First-principles data

HSE12 run on Mg₂SeI₂ in #166, 2D sheet, number of layers: 2 finished: ionization potential = 7.0 eV
rVV10 run on RhSbSe₄ in #12, 2D sheet, number of layers: 2 finished: ionization potential = 5.6 eV
DFT-LDA run on In₂Ga₃AsSb₄ (11-20) surface in #160, slab thickness = 4.4 Å finished: ionization potential = 5.0 eV
HSE06 hybrid DFT run on Tl₂PtCl₆ (111) surface in #225, slab thickness = 16.8 Å finished: ionization potential = 7.6 eV
DFT (PBEsol) run on Ca2LuSbO6 in R-3, (11-20) surface, 5.7 Å film finished: ionization potential = 5.8 eV
DFT (PBEsol) run on KMnCl3 in P4/mbm, (100) surface, 6.9 Å film (remark: not the ground state) finished: ionization potential = 4.8 eV
HSE06 hybrid DFT run on ScAg₂InO₄ (10-10) surface in #164, slab thickness = 11.2 Å finished: ionization potential = 6.1 eV
HSE06 hybrid DFT run on KHBr₂ (11-20) surface in #194, slab thickness = 10.2 Å finished: ionization potential = 7.3 eV